We ran r2SCAN meta-GGA on Rb2Cd(SeO3)2 [R-3m, rhombohedral] and found that its enthalpy of formation is -1.41 eV atom⁻¹.
We ran r2SCAN meta-GGA on Li3CePu2Se6 [C2/m, monoclinic] and found that its enthalpy of formation is -1.82 eV atom⁻¹.
We ran r2SCAN meta-GGA on K2MoO3(SeO3) [P21/c, monoclinic] and found that its enthalpy of formation is -1.85 eV atom⁻¹.
We ran r2SCAN meta-GGA on CoPdIn2 [P4/mmm, tetragonal] and found that its enthalpy of formation is -0.20 eV atom⁻¹.
When Ag2Mn2NpS6 [C2/m] is calculated with r2SCAN meta-GGA, the enthalpy of formation is -0.94 eV atom⁻¹.
We ran r2SCAN meta-GGA on Au7GaBi2 [P-4m2, tetragonal] and found that its enthalpy of formation is 0.03 eV atom⁻¹.
When PaNiAs [P-6m2] is calculated with r2SCAN meta-GGA, the enthalpy of formation is -0.92 eV atom⁻¹.
When CaPtP [P-6m2] is calculated with r2SCAN meta-GGA, the enthalpy of formation is -1.26 eV atom⁻¹.
We ran r²SCAN+rVV10 on CsCuBr3 [C2221, orthorhombic] and found that its enthalpy of formation is -1.11 eV atom⁻¹.
We ran r2SCAN meta-GGA on Li3BiMg2O6 [C2/m] and found that its enthalpy of formation is -2.11 eV atom⁻¹.
We ran r2SCAN meta-GGA on YSc [P-3m1] and found that its enthalpy of formation is 0.06 eV atom⁻¹.
We ran r²SCAN+U on CaFeF5 [C2/c, monoclinic] and found that its enthalpy of formation is -3.32 eV atom⁻¹.
We ran r2SCAN meta-GGA on Cu3Au3Ga2 [R32, rhombohedral] and found that its enthalpy of formation is -0.04 eV atom⁻¹.
When Sr2EuCu2NbO8 [I4/mcm, tetragonal] is calculated with r2SCAN meta-GGA, the enthalpy of formation is -2.51 eV atom⁻¹.
When Rb2TlGeBr5 [Cmc21, orthorhombic] is calculated with r²SCAN+rVV10, the enthalpy of formation is -1.28 eV atom⁻¹.
When LaRhSi2 [Cmcm] is calculated with r2SCAN meta-GGA, the enthalpy of formation is -0.99 eV atom⁻¹.